## cubic BN in F-43m, B primary knock-on atom (PKA), bonded to 4 N, 184-atom cell at 0 K, kicked along [0.27 -0.77 1], 48° from pointing at a bonded neighbour, on a line that passes 0.6 Å from the B atom 2.5 Å ahead
r²SCAN molecular dynamics results
greatest distance of the primary recoil atom from its original site for an initial kinetic energy of 29.7 eV: 3.24 angstrom
greatest distance of the primary recoil atom from its original site for an initial kinetic energy of 32.6 eV: 3.35 angstrom
greatest distance of the primary recoil atom from its original site for an initial kinetic energy of 35.7 eV: 3.44 angstrom
greatest distance of the primary recoil atom from its original site for an initial kinetic energy of 42.8 eV: 3.55 angstrom
greatest distance of the primary recoil atom from its original site for an initial kinetic energy of 51.4 eV: 3.64 angstrom
greatest distance of the primary recoil atom from its original site for an initial kinetic energy of 61.6 eV: 3.72 angstrom

## AlF3, recoiling F atom, α-AlF3 structure, bonded to 2 Al, 176-atom cell at 0 K, kicked along [-0.81 -0.19 1 0.1], 79° from pointing at a bonded neighbour, on a line that passes 0.8 Å from the F atom 3.3 Å ahead
r²SCAN molecular dynamics results
greatest distance of the primary recoil atom from its original site for an initial kinetic energy of 32.6 eV: 2.75 angstrom
greatest distance of the primary recoil atom from its original site for an initial kinetic energy of 35.7 eV: 3.55 angstrom

## hexagonal SiC in P63mc, Si primary knock-on atom (PKA), 4H polytype, on one of the polytype's inequivalent sites, bonded to 4 C, 192-atom cell at 0 K, kicked about 3° off [000-1], 68° from pointing at a bonded neighbour, on a line that passes 0.2 Å from the C atom 3.1 Å ahead
r²SCAN molecular dynamics results
greatest distance of the primary recoil atom from its original site for an initial kinetic energy of 11.9 eV: 1.55 angstrom
greatest distance of the primary recoil atom from its original site for an initial kinetic energy of 14.3 eV: 1.64 angstrom
greatest distance of the primary recoil atom from its original site for an initial kinetic energy of 17.2 eV: 1.73 angstrom
greatest distance of the primary recoil atom from its original site for an initial kinetic energy of 20.6 eV: 1.83 angstrom
greatest distance of the primary recoil atom from its original site for an initial kinetic energy of 24.8 eV: 1.92 angstrom
greatest distance of the primary recoil atom from its original site for an initial kinetic energy of 29.7 eV: 2.03 angstrom

## SiO2, Si primary knock-on atom (PKA), α-quartz structure, bonded to 4 O, 180-atom cell at 0 K, kicked along [0.27 -1 0.73 -0.64], 49° from pointing at a bonded neighbour, on a line that passes 1.2 Å from the O atom 3.3 Å ahead
r²SCAN molecular dynamics results
greatest distance of the primary recoil atom from its original site for an initial kinetic energy of 11.9 eV: 1.61 angstrom
greatest distance of the primary recoil atom from its original site for an initial kinetic energy of 14.3 eV: 1.83 angstrom
greatest distance of the primary recoil atom from its original site for an initial kinetic energy of 17.2 eV: 2.07 angstrom
greatest distance of the primary recoil atom from its original site for an initial kinetic energy of 20.6 eV: 2.34 angstrom
greatest distance of the primary recoil atom from its original site for an initial kinetic energy of 24.8 eV: 2.71 angstrom
greatest distance of the primary recoil atom from its original site for an initial kinetic energy of 29.7 eV: 3.21 angstrom

## MoS2, Mo primary knock-on atom (PKA), 2H polytype, bonded to 6 S, 150-atom cell at 0 K, at r2SCAN+rVV10's lattice, kicked along [-1 0.73 0.27 -0.02], 55° from pointing at a bonded neighbour, on a line that passes 0.8 Å from the Mo atom 3.1 Å ahead
r²SCAN molecular dynamics results
greatest distance of the primary recoil atom from its original site for an initial kinetic energy of 6.91 eV: 0.87 angstrom
greatest distance of the primary recoil atom from its original site for an initial kinetic energy of 11.9 eV: 1.60 angstrom
greatest distance of the primary recoil atom from its original site for an initial kinetic energy of 14.3 eV: 1.72 angstrom
greatest distance of the primary recoil atom from its original site for an initial kinetic energy of 17.2 eV: 1.83 angstrom
greatest distance of the primary recoil atom from its original site for an initial kinetic energy of 20.6 eV: 1.95 angstrom
greatest distance of the primary recoil atom from its original site for an initial kinetic energy of 24.8 eV: 2.10 angstrom